DFT results

Crystal & Symmetry & System & Functional & Remark & Result \\
\hline
TiSi (titanium monosilicide) & Cmmm, #65 & neutral V$_{\mathrm{Ti}}$ defect, 32-atom cell, Ti-rich & vdW-DF-cx & doubtful: it includes the strain energy of another functional's geometry & energy of formation 1.64 eV \\
Co6Pd2FeNi & Amm2 & - & BEEF-vdW & doubtful: it includes the strain energy of another functional's geometry & mixing energy relative to Co$_{3}$PdNi and Co$_{3}$PdFe in the Cmcm structure 1.422 meV/atom \\
ordered Mg$_{0.25}$Zn$_{0.5}$Hg$_{0.25}$Se$_{0.5}$Te$_{0.5}$ & Pm, #6 & - & DFT (PBEsol) & - & incompressibility 48 GPa \\
Y$_{2}$IrIn & P4/mmm, #123 & - & MS0 & - & D(E) averaged from about 0.4 eV below to about 0.4 eV above E$_{F}$ 0.529 states/eV per atom \\
Sr$_{2}$PdAg & P4/mmm, #123 & La$_{\mathrm{Sr}}$ defect, 1 in 16 & r2SCAN meta-GGA & - & ΔE$_{sub}$ -0.33 eV \\
TaSiTe & P4/nmm, #129 & Br$_{\mathrm{Te}}$ defect, 1 in 8 & N12 & doubtful: it includes the strain energy of another functional's geometry & ΔE$_{sub}$ 0.72 eV \\
c-trihafnium tetranitride & - & Pt$_{\mathrm{Hf}}$ defect, 1 in 12 & HSE06 hybrid DFT & doubtful: it includes the strain energy of another functional's geometry & ΔE$_{sub}$ 7.91 eV \\
Fr8Hg2As3P & Pm & - & PET-MAD-S 1.6 (machine-learned potential) & - & G$_{H}$ 6.43 GPa; isotropic Young's modulus in the Voigt–Reuss–Hill (VRH) scheme 16.90 GPa; highest Gamma-point phonon wavenumber of the calculated cell 336.3 1/cm; mixing energy relative to Fr$_{4}$HgP$_{2}$ and Fr$_{4}$HgAs$_{2}$ in the R$\bar{3}$m structure -1.344 meV/atom; Poisson's ratio (Voigt–Reuss–Hill average) 0.315; aggregate compressional wave velocity V$_{P}$ 1.973 km/s \\
L21 ScPd$_{2}$Ga & - & - & PBEsol+DMFT & - & calculated E$_{g}$ 0.00 eV \\
WCl$_{3}$Br & Immm, #71 & - & r2SCAN meta-GGA & doubtful: it includes the strain energy of another functional's geometry & formation energy from the elements -0.95 eV per atom \\
Pb2Cd2SnSe5 & R-3m & (010) surface, 8.4 Å film & DFT-LDA & - & conduction band minimum below the vacuum level 4.05 eV \\
Ta2VFe & Fm-3m & (110) surface, 6.5 Å film & MACE-MPA-0 (machine-learned potential) & - & surface energy γ 2.34 J/m^2 \\
BaAu2SnSb & I-4m2 & (100) surface, 9.4 Å film & HSE06 hybrid DFT & - & workfunction 3.67 eV \\
SrTiN$_{2}$ & P4/nmm, #129 & (100) facet, 17.3 Å film & HSE06 hybrid DFT & - & surface energy γ 1.30 J/m^2 \\
Co$_{4}$CuSe$_{8}$ & F$\bar{4}$3m, #216 & (001) facet, 4.9 Å film & r2SCAN meta-GGA & - & surface energy γ 0.45 J/m^2 \\
Nb$_{2}$CSe$_{2}$ & P$\bar{3}$m1, #164 & two-dimensional crystal, 1 layer & vdW-DF-C09 & - & workfunction 5.31 eV \\